Computed values

formula  space group  system  functional  remark  result  expt.
tetragonal CO$_2$  P4$_2$/mnm  external pressure of 0.5 GPa  HSE06+D3  -  c 4.744 Å; density 1.703 g/cc; average nearest-neighbor distance ⟨d$_{NN}$⟩ 1.162 Å; min. O–1NN distance 1.162 Å; distance from O to its farthest first-shell neighbor 1.162 Å; volumetric change -5.664 %  CO2 (solid, Pa-3) at ambient pressure: density = 1.627 g/cm³ (143 K)
Na2LiSbS4  I-4  -  DFT-PBEsol  doubtful  c 7.915 Å  -